formula, case, theory, remark, VBM depth below vacuum [eV]
V2O5 (vanadium pentoxide), "freestanding sheet, in-plane strain: +0.75%, biaxial", PBE, -, 8.7
WS2 (tungsten disulfide), freestanding sheet, PBEsol, -, 5.7
GeS2Se2Sn, freestanding sheet, LDA, -, 6.0
In6TeSe3S2, sheet, HSE06@PBE, doubtful, 6.6
BaSb2Te4, freestanding sheet, vdW-DF, -, 5.5
WTe2 (tungsten ditelluride), freestanding sheet, PBEsol, -, 4.7
ordered Hf0.5Zr0.5Se2, "freestanding sheet, in-plane strain: +1.6%, biaxial", r2SCAN, -, 6.0
Ga3In3SSe2Te3, freestanding sheet, r2SCAN, doubtful, 5.1